## (110)-oriented cubic iron monogermanide surface
r²SCAN results
surface formation energy: 1.12 J m-2

## Ba3 O8 Ti3 (C2/m, monoclinic)
HSE results
cell volume per atom: 14.0 Å^3/atom

## Gd4 O4 Se3 (Cm, monoclinic)
r²SCAN results
formation energy: -3.04 eV/atom

## Ag1 Fe2 Mo3 O12 (P-1, triclinic)
r²SCAN+U results
K<sub>0</sub>: 51 GPa

## (100)-oriented Ag2 Ge1 Se1 Te2 surface (Cmc2<sub>1</sub>, orthorhombic)
r²SCAN+rVV10 results
ionization potential (IP): 5.14 eV

## Mn5 Na4 O12 (C2, monoclinic)
r²SCAN results
shear modulus μ: 44 GPa
E: 115 GPa

## P2 Se6 Sn1 (R3, rhombohedral)
HSE results
calculated band gap: 1.53 eV

## Ca6N3I2Cl (P-3m1)
r²SCAN results
calculated E<sub>g</sub>^dir: 2.79 eV

## As2 S1 Te2 (R-3m, rhombohedral)
strained cells' levels (r²SCAN, without spin-orbit coupling) results
deformation potential E<sub>def</sub> of the valence band: 2.6 eV

## C3 Nb2 Zr1 (P-3m1, trigonal), spin-orbit: if heavy
phonons alone in r²SCAN, at 300 K results
phonon-limited electrical resistivity at room temperature: 27.73 micro-ohm cm
conduction-electron mean free path at room temperature calculated with r2SCAN plus any correction for spin-orbit interaction: 4.4 nm

## Sb1 Se4 Te1 (P2/m, monoclinic)
Ziman's formula (on r²SCAN's electron-phonon coupling, with PBEsol's spin-orbit correction) results
relative increase in electron-phonon resistivity with temperature at room temperature in r²SCAN (spin-orbit correction included, if any): 0.341 % per K

## CaBeO2 (P212121), temperature: 300
Boltzmann equation in r²SCAN results
direction-averaged lattice contribution to the thermal conductivity at room temperature from Boltzmann transport theory at the r2SCAN level: 5.02 W/(m K)
300 K lattice thermal conductivity (LTC) in the lowest-κ direction from r2SCAN Boltzmann transport calculations: 4.84 W/(m K)
max-to-min anisotropy ratio of the phonon thermal conductivity at room temperature from r²SCAN BTE calculations: 1.11
mean relative phonon linewidth at room temperature (r2SCAN): 2.5 %
wave-like tunneling fraction of the lattice thermal conductivity at room temperature calculated with r2SCAN: 12.81 %

## ilmenite-type MnSnO3 (R-3)
Meep, on r²SCAN with the gap of HSE06 results
wire grid polarizer contrast ratio at 365 nm: 0.7 dB
wire-grid transmittance T at λ = 365 nm: 94 %

## (10-17)-oriented C3 Te2 Y6 surface (R-3m, rhombohedral)
r²SCAN results
E<sub>vac</sub> − E<sub>F</sub>: 3.00 eV

## La2SnO5 (Pnma), temperature: 300
Boltzmann equation in r²SCAN results
avg. lattice thermal conductivity (LTC) at room temperature with the r2SCAN meta-GGA: 4.62 W/(m K)
300 K lattice thermal conductivity (LTC) in the lowest-κ direction from r2SCAN Boltzmann transport calculations: 3.15 W/(m K)
max-to-min anisotropy ratio of the phonon thermal conductivity at room temperature from r²SCAN BTE calculations: 2.26
mean phonon Γ/ω at room temperature (r2SCAN BTE): 2.61 %
r2SCAN BTE coherent share of κ<sub>lat</sub> at room temperature: 9.38 %

## Nb4 W5 (I4/mmm, tetragonal)
r²SCAN results
volumetric mass density: 14.28 g/cm³
energy relative to the most stable decomposition products: 19 meV per atom
energy of cohesion: 7.32 eV/atom
total DOS at the Fermi energy: 0.52 per eV per atom

## Cu2 Y3 (P4/mbm, tetragonal)
r²SCAN+rVV10 results
magnetic moment per atom: 0.00 μB/atom

## As1 Hg1 I6 Rb2 (Fm-3m, cubic)
r²SCAN+rVV10 results
Drude plasma frequency for E ∥ a: 2.77 eV
ω<sub>p</sub>,b: 2.77 eV
ω<sub>p</sub> (E ∥ c): 2.77 eV
maximum plasma frequency over all directions: 2.77 eV

## (11-1)-oriented Pb1 Rh1 Te1 surface (P2<sub>1</sub>/c, monoclinic)
r²SCAN results
surface formation energy: 0.76 J m-2

## Y3AlO6 (Cmc21)
r²SCANh results
remark: without LO-TO splitting
highest-frequency Γ mode without LO–TO splitting: 765 cm^-1

## (112)-oriented Bi1 Ca2 Pd2 surface (Immm, orthorhombic)
r²SCAN results
surface formation energy: 0.70 J m-2

## Mn1 O4 Ta1 (P2<sub>1</sub>/c, monoclinic), temperature: 300
r²SCAN results
remark: without scattering by spins
κ<sub>L</sub> along the highest-κ direction at room temperature (r2SCAN, BTE): 5.85 W/(m K)
lattice contribution to the thermal conductivity at room temperature (directional average, single isotope per element, r2SCAN + BTE): 5.11 W/(m K)
r2SCAN phonon thermal conductivity in the a direction at room temperature from Boltzmann transport theory: 4.70 W/(m K)
component of the lattice thermal conductivity tensor along b at room temperature (DFT-r2SCAN, BTE): 4.97 W/(m K)
c-axis lattice thermal conductivity at room temperature from the Boltzmann transport equation with r2SCAN: 5.85 W/(m K)

## Ga7 Pb2 (P-31m, trigonal)
r²SCAN results
cell volume per atom: 22.5 Å^3/atom

## Hg5O4Br2 (Ibam), (121) surface
r²SCAN results
surface formation energy: 0.29 J m-2